First-principles data

| crystal | symmetry | case | functional | remark | result |
|---|---|---|---|---|---|
| AsPtSb | P2_13, #198 | temperature: 900, bands: hse06, carriers: holes, doping: 19 | AMSET without the carriers' screening of phonons (r2SCAN's bands fitted to HSE06's, with spin-orbit coupling) | - | polar optical phonon scattering rate of holes in the pure crystal at 900 K 20.9 per ps; S (AMSET, p = 10¹⁹ cm⁻³, T = 900 K) 128 μV/K |
| thallium bismuth telluride | R3m, #160 | temperature: 300, bands: hse06, carriers: holes, doping: 19 | r2SCAN's bands fitted to HSE06's (with spin-orbit coupling) | - | energy gap E_g of the band structure used, at the HSE06+SOC level 0.26 eV |
| SY2Zn | Cmcm, #63 | - | r2SCAN, from the Fermi surface | - | mean free-carrier plasma frequency ω_pl 3.27 eV |
| AsBa2BiF5Tl | P3m1, #156 | - | HSE06 with spin-orbit coupling | - | CBM k-linear spin-splitting strength (HSE06+SOC) 2.51 eV Å; overall single-axis fraction of the CBM spin texture (HSE06) 50 %; HSE06 lowest direct band gap minus fundamental band gap, both including spin–orbit coupling 0.00 eV; overall proportion of VBM spin polarization along one axis from HSE06 50 %; valley splitting energy at the top of the valence band with the HSE06 hybrid functional 0.000 meV; Rashba-like share of the spin pattern at the bottom of the conduction band (HSE06 hybrid functional) 100 % |
| AsBiIn2K2 | P4/nmm, #129 | - | r2SCAN+rVV10, for the best-conducting or the mean polarisation | above a zero of ε1 at 1.20 eV that is too damped to count | lowest plasmon energy (best-conducting or mean polarization) 10.50 eV |
| Lu3Se4 | I4/mmm, #139 | - | r2SCAN+rVV10 | - | a-axis plasma energy ħω_p 4.10 eV; plasma frequency along the b axis 4.10 eV; plasma frequency along the c axis 3.29 eV; largest principal plasma frequency 4.10 eV |
| HZO | Pmma, #51 | - | HSE06 hybrid DFT | - | calculated E_g^dir 5.69 eV; D_calc 6.53 g/cm³; energy above the lowest-energy combination of other phases 14 meV/atom |
| CaPd3O6 | Cmmm | temperature: 300 | Boltzmann equation in PET-MAD, on a structure that the potential relaxed and DFT didn't | - | MLIP-BTE ⟨κ_lat⟩ at room temperature 30.40 W m-1 K-1; lattice thermal conductivity (LTC) along the highest-LTC direction, MLFF-based BTE, 300 K 35.41 W m-1 K-1; lattice thermal conductivity along the least conductive direction at room temperature (BTE, machine-learned potential) 24.69 W m-1 K-1; ratio of κ_L along the most conductive direction to that along the least conductive at room temperature (Boltzmann transport, ML interatomic potential) 1.43; mean phonon thermal conductivity κ_ph at room temperature for isotopically pure material (Boltzmann transport, machine-learned force field) 31.58 W m-1 K-1; mean relative phonon linewidth at room temperature (BTE, machine-learning potential) 0.83 % |
| NbOI3 | Cm | - | r2SCAN+rVV10 | - | D_calc 4.71 g/cm³; energy above the lowest-energy combination of other phases 46 meV/atom; cohesive energy 3.96 eV per atom |
| ilmenite zinc metastannate | - | - | Boltzmann equation in the hybrid HSE06 | - | relative weight of the Wigner coherence term in κ_lat at room temperature (BTE with the HSE06 hybrid functional) 5.54 %; anisotropy factor κ_lat(max)/κ_lat(min) at room temperature from the BTE with the HSE06 hybrid functional 1.43; HSE06 lattice thermal conductivity along the least conductive direction at room temperature 5.10 W m-1 K-1; average fractional linewidth Γ/ω at room temperature from the HSE06 phonon BTE 2.41 %; direction-averaged lattice thermal conductivity κ_lat at room temperature from the HSE06 phonon BTE 6.52 W m-1 K-1 |
| Mg6O8W | Cmmm, #65 | - | HSE06 hybrid DFT | - | calculated bandgap 1.65 eV |
| CaO8Zn7 | P3m1, #156 | - | Boltzmann equation in r2SCAN | - | κ_ph anisotropy ratio (max/min, 300 K, r2SCAN-BTE) 1.09; smallest principal value of the lattice thermal conductivity tensor at room temperature from the Boltzmann transport equation with r²SCAN 12.71 W m-1 K-1; mean relative spectral width of the phonon modes at room temperature from Boltzmann transport theory at the r²SCAN level 1.33 %; κ_l,avg at room temperature (r²SCAN) 13.1 W m-1 K-1 |
| As8O7Zn4 | P3, #143 | carriers: electrons | HSE06 hybrid DFT | - | limited electron density-of-states effective mass (HSE06) 0.44 mₑ |
| F6Ga2K | F-43m, #216 | - | r2SCAN meta-GGA | - | D_calc 3.78 g/cm³; energy above the lowest-energy combination of other phases 203 meV/atom; cohesive energy 3.99 eV per atom; electronic DOS g(E_F) 0.16 per eV per atom |
| As2BeGe | I-42d, #122 | - | HSE06 hybrid DFT | - | calculated bandgap 1.28 eV |
| Hf8Os7Re | Pm-3m, #221 | - | r2SCAN meta-GGA | - | net spin moment 0.00 μB/atom |
| CuNi5S4 | C2, #5 | spin-orbit: if heavy | phonons alone in r2SCAN, at 300 K | - | phonon-limited electrical resistivity at room temperature (r2SCAN, including any spin-orbit correction) 30.18 μΩ cm; electronic mean free path ℓ at room temperature from r²SCAN, with any spin–orbit coupling correction included 6.6 nm |
| Hg4Sn23 | I-43m | (110) surface | r2SCAN+rVV10 | - | γ_surf 0.69 J/m^2 |
| CaO4SrZn2 | P2_1/c, #14 | - | r2SCAN meta-GGA | - | net spin moment 0.00 μB/atom |
| Mo2GeSi | P-6m2 | - | Meep, on r2SCAN | - | image contrast of the mask's dense lines 96.7 %; reticle-induced offset in best focus between two pitches 5.2 nm |
| MgNb6O16 | P-1 | temperature: 300 | Boltzmann equation in r2SCAN | - | lattice thermal conductivity (κ_xx + κ_yy + κ_zz)/3 at room temperature (r2SCAN, BTE) 3.06 W m-1 K-1; smallest principal value of the lattice thermal conductivity tensor at room temperature from the Boltzmann transport equation with r²SCAN 2.14 W m-1 K-1; κ_ph anisotropy ratio (max/min, 300 K, r2SCAN-BTE) 1.85; mean relative spectral width of the phonon modes at room temperature from Boltzmann transport theory at the r²SCAN level 4.50 %; fractional contribution of intermode tunnelling to κ_ph at room temperature from the phonon Boltzmann equation in r2SCAN 28.76 % |
| S4ZnZr6 | Cmcm, #63 | - | r2SCAN meta-GGA | - | net spin moment 0.00 μB/atom |
| Bi6CdTe4 | P-3m1 | - | r2SCAN+rVV10 | - | incompressibility 33 GPa |
| chalcopyrite BeP2Sn | - | (1 0 0)-oriented surface | r2SCAN meta-GGA | - | IP 5.50 eV |